Calculated properties

r²SCAN+rVV10 gives the reaction Ta-O + NH3 → Ta-NH2 + H-O of one molecule with one Ta-O bond in Ta2O5 (amorphous) (initial state with the molecule next to one 2.04 Å bond chosen for a low-lying TS, where the attacked Ta has 6 O neighbors and the leaving O has 2 Ta, at 159° to that bond) (remark: a learned potential made the glass; other bonds change too) a distance from the attacked Ta to the leaving O of 2.13 Å, a distance from the attacked Ta to the molecule's N of 2.22 Å, a distance from the molecule's N to the transferred H of 1.02 Å and a distance from the leaving O to the transferred H of 2.25 Å.